First-principles data

CeNiSi (P6₃/mmc) by PET-OMat-S (machine-learned potential) → stiffness matrix element C44 36.04 GPa, Poisson's ratio (Voigt–Reuss–Hill average) 0.354, polycrystalline longitudinal sound velocity 4.586 km s⁻¹, isotropic aggregate VS 2.180 km s⁻¹, elastic-constant Debye temperature TD 275.0 K
LuGaSn₂ (P4/nmm) by PET-OMAD-S (machine-learned potential) → stiffness matrix element C44 17.69 GPa, Poisson's ratio (Voigt–Reuss–Hill average) 0.350, polycrystalline longitudinal sound velocity 3.209 km s⁻¹, isotropic aggregate VS 1.542 km s⁻¹, elastic-constant Debye temperature TD 183.0 K
CrCu₅P (P4/mmm) by MACE-MPA-0 (machine-learned potential) (remark: not the ground state) → stiffness matrix element C44 51.57 GPa, Poisson's ratio (Voigt–Reuss–Hill average) 0.356, polycrystalline longitudinal sound velocity 4.909 km s⁻¹, isotropic aggregate VS 2.319 km s⁻¹, elastic-constant Debye temperature TD 327.4 K
CoAu2CuIn (P3m1) by MACE-MPA-0 (machine-learned potential) → stiffness matrix element C44 16.59 GPa, Poisson's ratio (Voigt–Reuss–Hill average) 0.402, polycrystalline longitudinal sound velocity 3.259 km s⁻¹, isotropic aggregate VS 1.322 km s⁻¹, elastic-constant Debye temperature TD 169.6 K
GaIn3AlN5 (R3m), on the lattice of ScIn3AlN5 by SevenNet-0 (machine-learned potential) → stiffness matrix element C44 51.03 GPa, Poisson's ratio (Voigt–Reuss–Hill average) 0.274, polycrystalline longitudinal sound velocity 5.765 km s⁻¹, isotropic aggregate VS 3.216 km s⁻¹, elastic-constant Debye temperature TD 435.1 K
Sc₂NiGa (P4/mmm) by MACE-MPA-0 (machine-learned potential) → stiffness matrix element C44 50.52 GPa, Poisson's ratio (Voigt–Reuss–Hill average) 0.286, polycrystalline longitudinal sound velocity 5.186 km s⁻¹, isotropic aggregate VS 2.838 km s⁻¹, elastic-constant Debye temperature TD 363.6 K
Y₂Zn₂Cd (P4/mbm), at the lattice parameters of Y₂Zn₂In by GGA-PBEsol → stiffness matrix element C44 47.97 GPa, Poisson's ratio (Voigt–Reuss–Hill average) 0.281, polycrystalline longitudinal sound velocity 4.202 km s⁻¹, isotropic aggregate VS 2.318 km s⁻¹, elastic-constant Debye temperature TD 274.8 K
AgBiOSe (P4/nmm) by SevenNet-l3i5 (machine-learned potential) → stiffness matrix element C44 11.56 GPa, Poisson's ratio (Voigt–Reuss–Hill average) 0.367, polycrystalline longitudinal sound velocity 3.344 km s⁻¹, isotropic aggregate VS 1.533 km s⁻¹, elastic-constant Debye temperature TD 191.0 K
SrLi₆Zn₄ (P6̄m2), at the lattice parameters of SrMg₆Zn₄ by MACE-MPA-0 (machine-learned potential) → stiffness matrix element C44 11.15 GPa, Poisson's ratio (Voigt–Reuss–Hill average) 0.235, polycrystalline longitudinal sound velocity 3.152 km s⁻¹, isotropic aggregate VS 1.855 km s⁻¹, elastic-constant Debye temperature TD 219.8 K
Li₄CdN₂ (C2/m) by MACE-MPA-0 (machine-learned potential) → stiffness matrix element C44 26.34 GPa, Poisson's ratio (Voigt–Reuss–Hill average) 0.251, polycrystalline longitudinal sound velocity 5.653 km s⁻¹, isotropic aggregate VS 3.260 km s⁻¹, elastic-constant Debye temperature TD 479.1 K
Mn₄Co₃Fe (P4/mmm) by MEAM (force field) → stiffness matrix element C44 93.48 GPa, Poisson's ratio (Voigt–Reuss–Hill average) 0.391, polycrystalline longitudinal sound velocity 5.261 km s⁻¹, isotropic aggregate VS 2.230 km s⁻¹, elastic-constant Debye temperature TD 332.3 K
MnNi₂Li (Fm3̄m) by GGA-PBEsol → stiffness matrix element C44 100.3 GPa, highest spin magnetic moment among all atomic sites 3.046 μB, Poisson's ratio (Voigt–Reuss–Hill average) 0.296, polycrystalline longitudinal sound velocity 5.636 km s⁻¹, isotropic aggregate VS 3.035 km s⁻¹, elastic-constant Debye temperature TD 454.1 K
InGaSeTe (P6̄m2) by MACE-MPA-0+D3(BJ) (machine-learned potential) → stiffness matrix element C44 12.96 GPa, Poisson's ratio (Voigt–Reuss–Hill average) 0.263
PbMg₂Cl₆ (P3̄1m) by MACE-MPA-0 (machine-learned potential) → stiffness matrix element C44 17.44 GPa, Poisson's ratio (Voigt–Reuss–Hill average) 0.298, polycrystalline longitudinal sound velocity 3.916 km s⁻¹, isotropic aggregate VS 2.099 km s⁻¹, elastic-constant Debye temperature TD 235.1 K
Sc₂AgCu₂ (I4/mmm) by PET-MAD-S 1.6 (machine-learned potential) → stiffness matrix element C44 44.44 GPa, Poisson's ratio (Voigt–Reuss–Hill average) 0.326, polycrystalline longitudinal sound velocity 4.589 km s⁻¹, isotropic aggregate VS 2.334 km s⁻¹, elastic-constant Debye temperature TD 303.3 K
Hf₃V₂C₂N₃ (R3m) by MACE-MPA-0 (machine-learned potential) → stiffness matrix element C44 144.9 GPa, Poisson's ratio (Voigt–Reuss–Hill average) 0.263, polycrystalline longitudinal sound velocity 6.542 km s⁻¹, isotropic aggregate VS 3.710 km s⁻¹, elastic-constant Debye temperature TD 555.7 K
Mg₃Pt₂In₂ (R3̄m), at the lattice parameters of Mg₃Ni₂In₂ by MACE-MPA-0 (machine-learned potential) → stiffness matrix element C44 22.23 GPa, Poisson's ratio (Voigt–Reuss–Hill average) 0.385, polycrystalline longitudinal sound velocity 3.966 km s⁻¹, isotropic aggregate VS 1.715 km s⁻¹, elastic-constant Debye temperature TD 219.7 K
Li₂SnSTe₂ (P3m1) by MACE-MPA-0 (machine-learned potential) → stiffness matrix element C44 11.77 GPa, Poisson's ratio (Voigt–Reuss–Hill average) 0.334, polycrystalline longitudinal sound velocity 2.806 km s⁻¹, isotropic aggregate VS 1.400 km s⁻¹, elastic-constant Debye temperature TD 161.7 K
TiV₂AlC₂ (P6₃/mmc) by MACE-MPA-0 (machine-learned potential) → stiffness matrix element C44 147.0 GPa, Poisson's ratio (Voigt–Reuss–Hill average) 0.237, polycrystalline longitudinal sound velocity 8.924 km s⁻¹, isotropic aggregate VS 5.238 km s⁻¹, elastic-constant Debye temperature TD 769.6 K
La₂Ir₄GaSn₃ (P4̄m2) by SevenNet-0 (machine-learned potential) → stiffness matrix element C44 11.54 GPa, Poisson's ratio (Voigt–Reuss–Hill average) 0.446, polycrystalline longitudinal sound velocity 3.494 km s⁻¹, isotropic aggregate VS 1.091 km s⁻¹, elastic-constant Debye temperature TD 132.6 K
V₂FePt₅ (P4̄m2) by MACE-MPA-0 (machine-learned potential) → stiffness matrix element C44 138.9 GPa, Poisson's ratio (Voigt–Reuss–Hill average) 0.297, polycrystalline longitudinal sound velocity 4.830 km s⁻¹, isotropic aggregate VS 2.595 km s⁻¹, elastic-constant Debye temperature TD 353.5 K
CsKZn2Bi2 (P-3m1) by PET-OMat-S (machine-learned potential) → stiffness matrix element C44 7.61 GPa, Poisson's ratio (Voigt–Reuss–Hill average) 0.205, polycrystalline longitudinal sound velocity 2.529 km s⁻¹, isotropic aggregate VS 1.540 km s⁻¹, elastic-constant Debye temperature TD 150.3 K
V₃Co₂Pt (P4/mmm), at the lattice parameters of V₃Rh₂Pt by MACE-MPA-0 (machine-learned potential) → stiffness matrix element C44 75.80 GPa, Poisson's ratio (Voigt–Reuss–Hill average) 0.287, polycrystalline longitudinal sound velocity 4.962 km s⁻¹, isotropic aggregate VS 2.711 km s⁻¹, elastic-constant Debye temperature TD 374.3 K
BaRuO4 (I41/a) by SevenNet-0 (machine-learned potential) (remark: not the ground state) → stiffness matrix element C44 19.12 GPa, Poisson's ratio (Voigt–Reuss–Hill average) 0.351, polycrystalline longitudinal sound velocity 4.035 km s⁻¹, isotropic aggregate VS 1.933 km s⁻¹, elastic-constant Debye temperature TD 249.6 K